| Compound | Case | measured | Functional | Computed widest DOS gap near the Fermi level EF [eV] | Computed electronic gap between occupied and empty levels [eV] |
|---|---|---|---|---|---|
| B-type Sc2O3 | Au_Sc (site 2 of 3), 1 out of 12 | undoped Sc2O3 (Ia-3): band gap = 6.0 eV (approximate) | mTASK | 3.261 | 3.261 |